Calculated properties

scandium(III) sulfide (space group Fddd), gap: G0W0, wavelength: 589, thickness: 500 by r2SCAN with independent particles and G0W0's gap, where absorption reaches 1 per μm (remark: 0.75 eV above the gap) => E(α = 1 μm⁻¹) 3.25 eV
half-Heusler NbRuSb (space group F-43m), gap: G0W0, wavelength: 589, thickness: 50 by r2SCAN with independent particles and G0W0's gap, where absorption reaches 1 per μm (remark: by direct transitions alone, 1.19 eV above the indirect gap) => E(α = 1 μm⁻¹) 1.77 eV
HgCdBe2S4 (space group I-42m) by r2SCAN+rVV10 with independent particles and HSE06's gap, where absorption reaches 1 per μm => E(α = 1 μm⁻¹) 2.69 eV
Al2GeS (space group I-42d), gap: HSE06, wavelength: 589, thickness: 500 by r2SCAN with independent particles and HSE06's gap, where absorption reaches 1 per μm (remark: by direct transitions alone, 0.57 eV above the indirect gap) => E(α = 1 μm⁻¹) 2.34 eV
Ti2SnO6 (space group P-31m), gap: HSE06, wavelength: 589, thickness: 500 by r2SCAN with independent particles and HSE06's gap, where absorption reaches 1 per μm (remark: by direct transitions alone, 0.70 eV above the indirect gap) => E(α = 1 μm⁻¹) 4.11 eV
CsSbS2 (space group P2_1/c) by r2SCAN with independent particles and HSE06's gap, where absorption reaches 1 per μm (remark: by direct transitions alone, 0.17 eV above the indirect gap) => E(α = 1 μm⁻¹) 2.84 eV
Sr2SbCl (space group I4_1/amd) by r2SCAN with independent particles and G0W0's gap, where absorption reaches 1 per μm => E(α = 1 μm⁻¹) 2.14 eV
BaCd2P2 (space group P-3m1) by r2SCAN with independent particles and HSE06's gap, where absorption reaches 1 per μm => E(α = 1 μm⁻¹) 1.55 eV
8H-silicon carbide by r2SCAN+rVV10 with independent particles and HSE06's gap, where absorption reaches 1 per μm (remark: by direct transitions alone, 1.71 eV above the indirect gap) => E(α = 1 μm⁻¹) 4.36 eV
K2Fe4O7 (space group P-31m), gap: HSE06, wavelength: 248, thickness: 500 by r2SCAN+U with independent particles and HSE06's gap, where absorption reaches 1 per μm (remark: by direct transitions alone, 0.52 eV above the indirect gap) => E(α = 1 μm⁻¹) 3.80 eV
Cd8Te7Se (space group F-43m) by an independent-particle absorption spectrum (r2SCAN, shifted to HSE06's gap) => E(α = 1 μm⁻¹) 1.43 eV, IPA birefringence Δn(0) in the static limit 0.000, polarization-dependent absorption edge shift 0.00 eV, zero-frequency IPA refractive index n(0) 2.65, electronic contribution to the relative permittivity at the independent-particle level 7.05, photovoltaic efficiency limit for an absorber thickness of 100 nm 17.6 %
delafossite cuprous ferrite, gap: HSE06, wavelength: 589, thickness: 50 by r2SCAN+U with independent particles and HSE06's gap, where absorption reaches 1 per μm (remark: by direct transitions alone, 0.19 eV above the indirect gap) => E(α = 1 μm⁻¹) 1.96 eV